Calculated properties

Q: What does ωB97M-V/SMD//B3LYP-D4 give for Si-C bond breaking by acid hydrolysis (H3O⁺, aqueous) in the Si(OH)3-CH3 cluster model of a low-dielectric-constant organosilicate (microsolvated by 6 additional H2O, c(etchant) = 1 mol/L, dissociative path) (remark: this method missed its lab check; probably too high, as the hydronium must stay beside the bond)?
A: The gas-phase electronic part of the Gibbs energy barrier at 25 °C is 68.1 kJ/mol, the continuum solvation part of the Gibbs energy barrier at 25 °C is 48.7 kJ/mol, the zero-point part of the Gibbs energy barrier at 25 °C is 1.1 kJ/mol, the thermal enthalpy part of the Gibbs energy barrier at 25 °C is -2.2 kJ/mol and the entropic (-TΔS) part of the Gibbs energy barrier at 25 °C is 56.7 kJ/mol.

Q: What does HSE06 on r2SCAN geometries give for ZnTe (space group F-43m) doped with Cu to 1.1×10²¹ cm⁻³ (6.25% substitution of Zn) (ordered neutral dopants, r2SCAN+rVV10 lattice parameters of the pristine host, spin-orbit coupling neglected) (remark: not checked against measurements)?
A: The Fermi level below the valence band edge (undoped host with as many holes in jellium) is 0.260 eV.